Simulation summary

Compound  System  Method  Remark  sum of the two in-plane components of the infrared intensity per cell [km/mol]
SiO₂(101) (α-cristobalite, 4.9 single silanols/nm²)  band of the Si-O stretch of OH bonded to Si (mixed with the motion of the slab's own bonds; bend of OH bonded to Si; the higher in wavenumber of 2 such; 6 modes per cell) at the reacting site before the step O-MoOCl3* + H2O → O-MoOCl2(OH)* + HCl (earlier: MoOCl4 binds at O-H and loses Cl as HCl), computational cell 1.6 nm² in area  DFT (PBEsol)  not checked against measurements; rough, from few k-points  530